Calculated properties

| compound | space group | case | functional | remark | result |
|---|---|---|---|---|---|
| (11-20)-oriented rhombohedral LaOH surface | No. 166 | 4.0 Å film | DFT-PBEsol | - | ionization potential 4.5 eV |
| WCo3Al2 | P4/mmm | - | DFT-r2SCAN | - | mean atomic volume 12 Å³ per atom |
| monoclinic WAs2 | No. 12 | substitutional vanadium impurity at the tungsten site, 1 in 12 | DFT-HSE06 | - | substitution energy E_sub -1.2 eV |
| triclinic Mo4TaSe10 | No. 1 | nanosheet, 1 layer | rev-vdW-DF2 | - | DOS within ~0.2 eV of E_F 0.435 states/eV per atom |
| monoclinic VLaO4 | No. 14 | substitutional tin impurity at the vanadium site (Sn_V), 1 in 4 | r²SCAN+D3(BJ)-ATM | - | substitution energy E_sub 6.7 eV |
| trigonal CdPb2Te3 | No. 164 | neutral vacancy on the tellurium sublattice (VTe) (next to 3 Cd and 3 Pb), 24-atom cell | r²SCAN+rVV10 | - | total spin moment per cell 0.000 μB; highest spin moment of any atom 0.000 μB |
| VW5Mo6 | Immm | Re substituting for Mo (next to 2 V and 6 W), 1 in 12 | PET-OMAD-S (machine-learned potential) | - | substitution energy E_sub -0.1 eV |
| Mg5Zn4Al4 | I4/m | - | DFT-r2SCAN | - | DOS within ~0.4 eV of E_F 0.350 states/eV per atom |
| monoclinic BiAcCs2Te4 | No. 10 | - | DFT-r2SCAN | - | bulk modulus K 25 GPa |
| orthorhombic Mo2WNbSe8 | No. 44 | neutral vacancy on the selenium sublattice (VSe) (site 2 of 4), 24-atom cell, from the pure elements | MACE-MPA-0 (machine-learned potential) | doubtful: it includes the strain energy of another functional's geometry | E_f 2.5 eV |
| In12Ga3Si2N13 | C2 | far pair | DFT-r2SCAN | - | total spin moment per cell 2 μB; highest spin moment of any atom 0.245 μB; pair interaction energy (negative = attractive) -0.595 eV |
| trigonal CoSi4 | No. 152 | neutral vacancy on the cobalt sublattice (VCo), 30-atom cell, Si-rich | rSCAN | doubtful: it includes the strain energy of another functional's geometry | E_f 2.9 eV |
| tetragonal InMg2SrGe | No. 107 | neutral magnesium antisite on the indium site (MgIn), 25-atom cell, from the pure elements | optB88-vdW | doubtful: it includes the strain energy of another functional's geometry | E_f 0.6 eV |
| BeZn3S4 | P-43m | neutral S vacancy, 32-atom cell | DFT-r2SCAN | - | calculated largest energy gap near the Fermi level 3.110 eV; calculated energy gap between occupied and unoccupied states 3.110 eV |
| (100)-oriented tetragonal PtRh2 surface | No. 139 | 4.1 Å film | DFT-r2SCAN | - | calculated bandgap energy 0.0 eV |
| cubic ZnCu6O8 | No. 225 | - | LDA+U | - | DOS within ~0.4 eV of E_F 0.450 states/eV per atom |